compound	space group	system	theory	remark	result
AlN	-	complex formed by Mg on the Al site and Zn on the Al site, charge +1, spin 3/2, about C1 symmetry, nucleus: Zn with 4 N at 1.92 to 2.07 Å, part of the defect, 4.92 Å from the atom with the most spin	r2SCAN on HSE06 geometries	the ground state is unsure; the isotropic part lacks core polarization	a<sub>iso</sub>(⁶⁷Zn) -34.1 MHz; Zn-67 anisotropic HFCC A<sub>dip</sub> (A∥ = A<sub>iso</sub> + 2A_dip) -1.63 MHz
monoclinic ZrO<sub>2</sub> of space group P21/c doped with La at a 6.25% cation-site fraction and Cl at a 3.12% anion-site fraction	-	fully relaxed Zr<sub>30</sub>La<sub>2</sub>O<sub>62</sub>Cl<sub>2</sub> supercell, one special quasi-random structure	r2SCAN+rVV10	not checked against measurements	shortest pseudocubic lattice parameter 5.172 Å; pseudocubic lattice parameter b<sub>pc</sub>, with a<sub>pc</sub> ≤ b<sub>pc</sub> ≤ c<sub>pc</sub> 5.286 Å; longest cell edge in the pseudocubic setting 5.320 Å
alpha-Al2O3	R-3c	interstitial Ru, charge 0, spin 1, about S6 symmetry, nucleus: Al with 6 O at 1.84 to 1.98 Å, 3.69 Å from the atom with the most spin, mean of 6 alike	PBEsol on HSE06 geometries	the ground state is unsure; the isotropic part lacks core polarization	isotropic ²⁷Al HFCC 5.09 MHz; ²⁷Al dipolar hyperfine coupling b (A<sub>∥</sub> = a<sub>iso</sub> + 2b) 0.52 MHz
gas-phase dissociative ionization e⁻ + SiF3(StBu) → SiF2(StBu) + F⁺ + 2 e⁻	-	-	CCSD(T)//ωB97X-D3(BJ)	not checked against measurements	thermochemical threshold at 0 K 24.26 eV
clean wz-ZnO(10-10) surface	-	ordered monolayer of the phosphonic acid C6H2F5O3P (R-PO(OH)2 → RPO3H* + H*, R = pentafluorophenyl, H* on a surface anion), grafting density 3.98 molecules/nm², 2 per simulation cell	BEEF-vdW on rev-vdW-DF2 geometries	this kind of calculation missed its lab check; such changes were mostly too negative; protons moved, so the layer isn't quite the equation's product	work function change upon coating (vacuum level shift, no band bending) 1.30 eV
monoclinic HfO2	P21/c	C on O's site next to interstitial Li, charge 0, spin 1/2, on the O site with 4 Hf at a mean 2.20 Å, about C1 symmetry, nucleus: O with 4 Hf at 2.12 to 2.28 Å, 2.72 Å from the atom with the most spin	HSE06	-	smallest-magnitude principal value of the ¹⁷O hyperfine tensor -8.34 MHz; principal component of A(¹⁷O) with the second-largest magnitude -8.47 MHz; ¹⁷O HFC principal value A<sub>ii</sub> (greatest in magnitude) -20.1 MHz; core contribution to the ¹⁷O Fermi contact term 2.91 MHz
GaN	-	complex formed by Cd on the Ga site and the Ga vacancy, overall spin moment 0 μB when the defect charge is 0, 1 μB when it is -1, metastable arrangement when it is -1	r2SCAN	the same atoms are lower as another defect; a lower electronic state was found; such values missed their lab check	lattice relaxation energy in charge state 0, starting from the relaxed structure of charge state -1 0.76 eV; mean number of phonons emitted (Huang–Rhys factor) on relaxing in charge state 0 from the charge -1 geometry 23; energy of the effective phonon mode at charge 0, 1D configuration coordinate for the 0/-1 transition 29 meV; lattice relaxation energy in charge state -1, starting from the relaxed structure of charge state 0 0.87 eV; mean number of phonons emitted (Huang–Rhys factor) on relaxing in charge state -1 from the charge 0 geometry 29; energy of the effective phonon mode at charge -1, 1D configuration coordinate for the 0/-1 transition 27 meV
the reaction Al(CH3)2Cl* → Al(CH3)2* + Cl* on Al/Ni-terminated NiAl(110) precovered with 2.4 acac per nm²	-	1.64 nm² cell, acac: acetylacetonate	rev-vdW-DF2	this method missed its lab check on clean surfaces' barriers; the saddle has no imaginary mode on a rigid slab	forward activation barrier from the adsorbed reactant 0.01 eV; transition-state level on the energy profile, with the gas-phase reactant as zero -1.08 eV
a-In–Ga–Zn–O with cation ratio In:Ga:Zn = 2:1:2	-	O atom (bonded to 2 In and 1 Zn; to 2 In, 1 Ga and 1 Zn without the defect; 3.10 Å from the defect) at interstitial H (charge +1; as a hydroxyl; nearest metals Zn at 2.5 Å, In at 2.7 Å, Zn at 2.7 Å, In at 2.8 Å and In at 3.5 Å)	HSE06 on r2SCAN geometries	such values missed their lab check; a learned potential made the glass; includes a lasting rearrangement of the glass; the sign means little, as η is near 1	nuclear quadrupole coupling constant C_Q of ¹⁷O -3.70 MHz
a single Os adatom on bare InAs(110)	-	-	PBEsol	the same calculation in r2SCAN+rVV10 missed its lab check on metal adatoms; the adatom is metastable, as it's lower once it enters or rearranges the surface	energy change on adsorbing an isolated atom on the surface (negative if bound) -4.467 eV
amorphous In-Ga-Zn oxide (In:Ga:Zn = 3:2:1)	-	O atom (bonded to 2 In and 1 Ga at 1.84 to 2.13 Å), defect-free, quenched sample 6	HSE06 on r2SCAN geometries	such values missed their lab check; a learned potential made the glass	nuclear quadrupole coupling constant C_Q of ¹⁷O 6.11 MHz
the aqueous equilibrium [Hf(OH)2(H2O)6]²⁺ + C2H5NO2 ⇌ [Hf(C2H4NO2)(OH)(H2O)4]²⁺ + 3 H2O	-	ligand, in any protonation state: acetohydroxamate	PBE0-D3(BJ)/SMD//B3LYP-D4 with 12 explicit outer waters	not checked against measurements, and ωB97M-V/SMD's mean absolute error on binding constants is 2.5 log units	log K value for the reaction at 25 °C 10.9